First-principles data

Formula  Space group  System  Functional  Remark  Result  measured
monoclinic Al₆As₅GaSb₂  #8  neutral antisite arsenic on the antimony sublattice (next to 4 Al), cell size N_atoms = 42  DFT (PBEsol)  -  mean outward shift of the defect site's first shell of neighbours -0.143 Å; largest shift of a host atom 0.144 Å  -
orthorhombic Ge₂Si₈Ta₂W₃  #42  -  r2SCAN meta-GGA  -  formation energy -0.25 eV per atom  -
orthorhombic FNb₃O₇  #65  -  SevenNet-0 (machine-learned potential)  -  volume 12.7 Å³ per atom  -
cadmium telluride (CdTe)  -  (1 1 0) surface plane, t_film = 18.4 Å  DFT (PBEsol)  -  electron affinity 4.14 eV  CdTe (cubic, F-43m): electron affinity = 4.4 eV
gallium phosphide (GaP)  -  (1 1 0) surface plane, t_film = 3.9 Å  DFT (PBE)  -  surface energy 0.57 J/m²  surface energy = 1.9 J/m² (zinc-blende, (110) face)
GaAl3P2Sb2  R3m  -  PET-OMAD-S+D3(BJ) (machine-learned potential)  -  shear modulus (Hill average) 29.66 GPa; Young's modulus (Hill average) 77.44 GPa; elastic constant C11 105.8 GPa; elastic constant C12 46.02 GPa; elastic constant C13 40.98 GPa; elastic constant C33 130.6 GPa  -
monoclinic Ge₂Pd₃Pt₃Si  #6  -  DFT (PBEsol)  -  density of states within about 0.4 eV of the Fermi level 0.210 states/eV per atom; energy of mixing from PdPtGe and PdPtSi in the P1 structure 3.744 meV/atom  -
trigonal Hf₂Se₆Zr  #164  substitutional phosphorus impurity at the selenium site (site 1 of 3), 1-in-24 replacement  DFT (PBEsol)  doubtful: it includes the strain energy of another functional's geometry  substitution energy 1.73 eV  -
Bi₂GeTe₄  -  substitutional sulfur impurity at the tellurium site (next to 3 Bi) in a sheet, 1-in-16 replacement  HSE06@PBE  doubtful  ionization energy 4.96 eV  -
(1 1 0)-oriented tetragonal Mo₄Ti surface  #87  t_film = 10.0 Å  DFT (PBE)  -  work function 3.88 eV  -
Sn3Se3S2O  -  sheet  HSE03  -  ionization energy 6.57 eV  -
tetragonal ordered Sn₀.₅Ge₀.₅S₂  #88  two-dimensional crystal, 1 ML  DFT-LDA  -  electron affinity 4.63 eV  -